Computed values

Ti diffusion along the (21-31) twin boundary in hcp Ru by GGA-PBEsol (remark: the same calculation in r2SCAN missed its lab check) → migration energy of the Ti–vacancy pair on Ru sites along [-12-1-3] 2.22 eV, migration barrier of the pair of substitutional Ti and a vacancy on Ru sites (in the plane, perpendicular to [-12-1-3]) 2.22 eV